densified amorphous SiO2, reaction Si-O + HF → Si-F + H-O of one molecule with one Si-O bond, at one 1.62 Å bond picked as typical, with the attacked Si bonded to 4 O, and the leaving O to 2 Si at an angle of 139° to the bond / rev-vdW-DF2 on r2SCAN+rVV10 geometries (remark: barely checked against measurements; the glass is a bond-switching model; probably about 0.2 eV too low, to judge by coupled cluster on molecules; the attacked bond doesn't fully break) / barrier height ΔE‡ relative to the infinitely separated molecule and glass 1.13 eV / E_a (from the molecule's lowest state next to the bond) 1.06 eV